| compound | space group | functional | result |
|---|---|---|---|
| rhombohedral Sc<sub>4</sub>CoAg<sub>2</sub>Ga intermetallic | R-3m | r2SCAN+rVV10 | density of electronic states g(E) within roughly 0.2 eV on either side of the Fermi level 0.624 states/eV per atom |
| hexagonal cerium oxyfluoride | P6<sub>3</sub>/mmc | PBEsol+SOC | density of electronic states g(E) within roughly 0.2 eV on either side of the Fermi level 2.360 states/eV per atom; maximum spin magnetic moment on a single atom 0.908 μB; max. abs. orbital moment on a single atom 0.810 μB |